Calculated properties

Calculations on Tl₂AlInSe₄ [I-42m, No. 121] with PBEsol (remark: doubtful: the cell and its end members may not have kept one structure) yield a formation energy referenced to the I4/mcm phases of TlInSe₂ and TlAlSe₂ of 2.543 meV atom⁻¹.